DFT (r2SCAN) predicts that MgP2 (I4122) has a conduction-band effective mass of 0.22 mₑ.

SG4 gives K2HgSnSe4 (I-42m) (-3% biaxial strain in the (001) plane) an E_strained − E_unstrained of 8.173 meV atom⁻¹ and an average in-plane stress (σxx + σyy)/2 (tensile > 0) of -1.631 GPa.

DD-r2SCANH predicts that CsRbTlInTe2 (Pm, No. 6) has a calculated energy gap of 1.92 eV.

optB88-vdW predicts that Ti6HfAl (P-6m2) has a formation energy from the elements of -0.07 eV/atom.